[PBE] chalcopyrite AgAlSe2, at 6 GPa: unit-cell edge length a = 5.888 Å, unit cell dimension c = 10.64 Å, calculated density = 5.272 g cm⁻³, ⟨d_NN⟩ = 2.419 Å, smallest first-neighbour distance of aluminum = 2.363 Å, maximum distance from Al to its first-shell neighbors = 2.363 Å; vs measured: AgAlSe2 (chalcopyrite, I-42d) at ambient pressure: a = 5.95, c = 10.75 Å, density 5.07 g/cm³ (X-ray)
[PBE] AlHf2O8V (space group I-4), +1.2% biaxial strain in the (001) plane: V/N = 10.7 Å^3/atom
[PBEsol0] MoS3SeW (space group P3m1): calculated minimum direct band gap = 2.340 eV
[PBE+D3] BaO6Pb2Sr (space group P4/mmm) (remark: doubtful: it includes the strain energy of another functional's geometry): ΔH_f = -1.70 eV per atom